Computed values

Li2VCrO4 (lithium vanadium chromium oxide) (C2/m, #12); GGA-PBE; volume per atom 8.8 Å3/atom
In4GeO8 (C2/m, #12); GGA-PBE; computed minimum direct energy gap 1.389 eV
Pr-123 (Cu3PrBa2O7); GGA-PBEsol; net magnetization 0.08 μB per atom
GeHf2O6 (C222, #21), +2% biaxial strain in the (100) plane; GGA-PBE; maximum first-shell bond length around germanium 1.776 Å; ε⊥ (normal to the (100) plane) -2.762 %
intermetallic Ni2Cu3 (C2/m, #12), -1% uniaxial strain along [100]; r²SCAN; maximum first-shell bond length around nickel 2.516 Å; mean lateral strain ε_lat 0.275 %
TaSbO5 (I4mm, #107); r2SCAN+rVV10; computed minimum direct energy gap 2.435 eV
BaCuF4 (barium copper fluoride) (Cmc21, #36), -1.5% biaxial strain in the (001) plane; GGA-PBE; largest local spin magnetic moment μ_spin 0.725 μB; E_strained − E_unstrained 1.955 meV atom⁻¹; mean in-plane stress σ∥ (positive = tensile) -1.156 GPa
WZ gallium(III) arsenide; GFN1-xTB (tight binding); Hill-averaged shear modulus GH 28.91 GPa; Hill Young's modulus EH 73.68 GPa; stiffness matrix element C11 96.62 GPa; stiffness matrix element C12 36.66 GPa; stiffness matrix element C13 26.49 GPa; stiffness matrix element C33 117.3 GPa; vs measured: GaAs (F-43m): shear modulus = 47 GPa (polycrystal, 298 K), Young's modulus = 117 GPa
intermetallic HfOs2 (P63/mmc, #194); GGA-PBE; volume per atom 16.8 Å3/atom
Ca3SiSe (Imma), -1% biaxial strain in the (001) plane; GLLB-SC; computed minimum direct energy gap 1.410 eV
SrSbP (P4/nmm, #129), +0.8% biaxial strain in the (001) plane; LAK (remark: doubtful: the k-mesh, or the interpolation on it, may be too coarse); DOS within ~0.2 eV of EF 0.103 states/eV per atom
CdZnNb2S7 (cadmium zinc niobium sulfide) (C2, #5); HSEsol; computed minimum direct energy gap 1.311 eV